According to r²SCAN, Ga$_{2}$GeO$_{5}$ (space group #15) has a magnetic moment of 0.0 μB/atom.